First-principles data

hydrogen-passivated germanium (111) surface outside the reaction site, reaction I* + H* → HI(g) (recombinative desorption) at two neighbouring top atoms (Ge-I and Ge-H), 1.25 nm² cell
functional: RPBE//r2SCAN+rVV10
remark: not checked against measurements
reaction energy including product desorption: 1.87 eV

Ga on Hf's site near the interface of amorphous HfO2 on amorphous InGa3Zn2O8, 0.5 Å into the amorphous HfO2 from interface 1, at a site bonded to 6 O
functional: TASK
remark: one site in one model; shallow levels aren't counted
q(E_F = E_VBM), a-InGa3Zn2O8: 0.00 e
thermodynamically stable charge state for E_F at the a-InGa3Zn2O8 CBM: -1 e

amorphous In-Ga-Zn oxide (In:Ga:Zn = 3:1:1), In atom (bonded to 6 O at 2.08 to 2.65 Å), defect-free, quenched sample 6
functional: HSE06 on r2SCAN geometries
remark: such values missed their lab check, which had only other elements; a learned potential made the glass
nuclear quadrupole interaction constant C_Q(¹¹⁵In): -269 MHz

amorphous In-Ga-Zn oxide (In:Ga:Zn = 1:3:2), O atom (bonded to 2 In and 1 Ga; 3.83 Å from the defect) at an O vacancy (charge +2; the missing O was bonded to 1 In, 1 Ga and 2 Zn; nearest metals Ga at 2.0 Å, Zn at 2.1 Å, Zn at 2.5 Å, In at 2.7 Å and Ga at 3.5 Å)
functional: HSE06 on r2SCAN geometries
remark: such values missed their lab check; a learned potential made the glass; includes a lasting rearrangement of the glass
nuclear quadrupole coupling constant C_Q of ¹⁷O: 4.75 MHz